Simulation summary

At the derived from the RPA on formation and cohesion (on PBEsol's orbitals) level, B2 LaIn shows a compound formation energy per indium atom in the random phase approximation of -1.12 eV.